DFT results

Within ωB97M-V//ωB97X-D3(BJ), the gas-phase dissociation CH2=CHCN → CHCHCN + H (parent molecule: acrylonitrile) (remark: not checked against measurements) is found to have a bond cleavage energy at 0 K of 4.84 eV.
One Kr atom in densified form of amorphous SiO2 (at rest in the deepest energy well of a single cell, centered 2.77 Å from the closest atom of the undisturbed matrix, with a closest contact of 2.93 Å between Kr and O) was studied in r2SCAN+rVV10 (remark: the glass is a bond-switching model), where its krypton partial charge from Bader analysis equals 0.02 e, its maximum atomic displacement of the glass equals 0.19 Å and its host strain energy equals 0.12 eV.
Within PBEsol + defect scattering theory, the Cl interstitial (Cl_i) in titanium trialuminide in I4/mmm, tetragonal (D0_22 structure) (remark: not checked against measurements; a host atom left its site as it relaxed) is found to have an orientationally averaged specific residual resistivity (dilute limit) of 17.3 μΩ cm per at.%.
Within PW6B95-D3(BJ)//ωB97X-D3(BJ), the gas-phase conversion of Ir(CH2CHCH2)(CO)3 to IrI(CO)3 via protonolysis by HI with release of CH3CHCH2 (remark: the same calculation in ωB97M-V missed its lab check on transition metals' reaction enthalpies) is found to have a heat of reaction ΔH at 298 K of -102.2 kJ mol⁻¹.
Within RPBE on r2SCAN+rVV10 geometries, a shorted capacitor of polar (Pca21) Hf0.5Zr0.5O2 (001) between W(110) electrodes (8 cation planes thick, ordered alloy, bcc W strained to fit the film, abrupt single-domain model, polarization counted from cubic fluorite, with Nb in place of all the outermost cations and 1/2 O added for each outermost cation at its top interface, polarized away from the top interface) (remark: not checked against measurements) is found to have an out-of-plane electric field Ez inside the film (negative if antiparallel to P) of 0.9 MV/cm.
Within r²SCAN, an O atom (bonded to 2 Ga and 1 Zn; 3.43 Å from the defect) at interstitial H (charge -1; as a hydroxyl; nearest metals Ga at 2.6 Å, Zn at 2.7 Å, Ga at 3.1 Å, Ga at 3.2 Å and Ga at 3.3 Å) in gallium zinc oxide (amorphous, 5 Ga per 1 Zn) (remark: such values missed their lab check; a learned potential made the glass; metals trap two of the electrons, and in HSE06 such forms are almost never as stable as charge +1; includes a lasting rearrangement of the glass) is found to have a C_Q(¹⁷O) of 3.77 MHz and a ηQ of 0.61.
Within LC-ωPBE-D3(BJ)/SMD//B3LYP-D4 with no outer waters, the aqueous conversion of [TiO(C3H2O4)(OH)2]²⁻ (distorted square pyramidal, singlet, ligand bound by 2 carboxyl O) to [TiO(C3H2O4)(OH)2(H2O)]²⁻ (octahedral, singlet, ligand bound by 2 carboxyl O) (balanced by liquid water; ligand, in any protonation state: malonate) (remark: not checked against measurements) is found to have a standard-state Gibbs free energy change (25 °C) of 22.7 kJ mol⁻¹.
Within r2SCAN on r2SCAN+rVV10 geometries, Al impurity replacing Hf at the 180° DW on (010) in the polar o-phase (Pca2_1) of Hf0.5Zr0.5O2 (same tetragonal pattern in both domains, no polar-layer offset, cation species alternating by plane along [001], defect charge -1, site (0, 0, 0) of the nonpolar parent cell, wall area per defect 53 Å², wall moving by the shift-inside path (O stays within its cation tetrahedron)) (remark: not checked against measurements; the wall slides freely from some places; uncorrected for its images' field, which can attract the wall) is found to have a ΔE_barrier for the DW to pass the defect, overall, easier direction of 0.515 eV and an overall DW propagation barrier across the defect site (harder direction) of 0.515 eV.